Compound; Space group; System; expt.; Method; Remark; Conduction band minimum below the vacuum level [eV]
Li2ClF; P4/mmm; (110) surface, 4.8 Å film; -; GGA-PBE; doubtful: the cells may differ in a second way, such as a distortion that only some of them made, so their differences needn't come from the stated change; 1.37
trigonal tellurium; -; (0001) face, 6.0 Å film; Te (hexagonal, P3121): electron affinity = 4.44 eV; r²SCAN; -; 5.54
3R-MoSSe; R3m; sheet, 3 layers; -; PBE+D3(BJ); doubtful; 5.74
beta-mercury(II) sulfide; -; (110) face, 8.4 Å film; -; GGA-PBEsol; -; 4.83
SnSb2Te4; -; sheet; -; GGA-PBE; -; 4.24
ordered In0.25Ga0.25Al0.5N; No. 82; (100) face, 6.9 Å film; -; GGA-PBE; -; 4.56
CdAs; No. 61; (001) face, 4.1 Å film; -; LDA; -; 3.57
Na2HgO2; No. 139; (100) face, 5.2 Å film; -; GGA-PBE; -; 3.34
tetragonal zirconium oxide sulfide; No. 129; (100) face, 9.0 Å film; -; PBEsol0; -; 3.85
ordered In0.6Al0.2Ga0.2P; No. 8; (010) face, 4.0 Å film; -; AM05; -; 3.49
ordered Hf0.5Zr0.5Se2; No. 13; two-dimensional structure, 2 layers; -; rev-vdW-DF2; -; 5.32
quartz (silicon(IV) oxide); No. 154; (0001) face, 12.7 Å film; SiO2 (amorphous): electron affinity = 0.9 eV (298 K); PBE+D3(BJ); -; 4.53
ordered In0.5Ga0.5As; No. 156; (11-20) face, 4.2 Å film; -; GGA-PBEsol; -; 3.73
Hf3S5Se; No. 8; two-dimensional structure, 1 layer; -; r²SCAN+D3(BJ); -; 5.01
diamond cubic Si; Fd-3m; (111) surface, 15.8 Å film, hydrogen-capped; -; GGA-PBEsol; -; 3.93
TaNbWS6; No. 8; two-dimensional structure, 2 layers; -; PBE+D3(BJ); -; 5.77